Simulation summary

Al1 N1, Hf-on-Al substitution neighboring interstitial N (Hf_Al–N_i), charge -2 by r²SCAN (remark: such values missed their lab check) => N 1s initial-state CLS (binding-energy scale, perfect-crystal reference) of one atom at a distance of 1.1 Å from the defect centre -2.85 eV, initial-state N 1s core-level shift (CLS) in binding energy vs. pristine bulk, mean over 2 atoms 1.9 Å from the defect centre -1.93 eV, N 1s initial-state CLS (binding-energy scale, perfect-crystal reference) of one atom at a distance of 2.6 Å from the defect centre -1.08 eV, initial-state N 1s core-level binding-energy shift relative to the perfect crystal (single atom 2.9 Å from the defect center, lower value of the 2 inequivalent sites at that distance) -0.69 eV, N 1s BE shift vs. defect-free bulk in the initial-state approximation (single atom 2.9 Å from the defect centre, higher-valued of 2 environments at this distance) -0.54 eV, N 1s initial-state CLS (binding-energy scale, perfect-crystal reference) of one atom at a distance of 3.0 Å from the defect centre -2.37 eV
hexagonal BN, Al-on-B substitution neighboring a Si-on-B substitution (AlB–SiB), at the measured lattice, charge -1 by r²SCAN (remark: such values missed their lab check) => N 1s initial-state CLS (binding-energy scale, perfect-crystal reference) of one atom at a distance of 1.2 Å from the defect centre -2.44 eV, N 1s initial-state CLS (binding-energy scale, perfect-crystal reference) of one atom at a distance of 1.8 Å from the defect centre -1.75 eV, N 1s initial-state CLS (binding-energy scale, perfect-crystal reference) of one atom at a distance of 2.3 Å from the defect centre -1.24 eV, N 1s initial-state CLS (binding-energy scale, perfect-crystal reference) of one atom at a distance of 2.4 Å from the defect centre -1.75 eV, N 1s initial-state CLS (binding-energy scale, perfect-crystal reference) of one atom at a distance of 3.1 Å from the defect centre 0.83 eV, initial-state N 1s core-level binding-energy shift relative to the perfect crystal (single atom 3.2 Å from the defect center, lower value of the 2 inequivalent sites at that distance) -1.47 eV
Ga1 N1, F-on-N substitution neighboring a Zn-on-Ga substitution (FN–ZnGa), charge -1 by r²SCAN (remark: such values missed their lab check) => N 1s initial-state CLS (binding-energy scale, perfect-crystal reference) of one atom at a distance of 3.7 Å from the defect centre -0.65 eV, N 1s initial-state CLS (binding-energy scale, perfect-crystal reference) of one atom at a distance of 4.1 Å from the defect centre -0.58 eV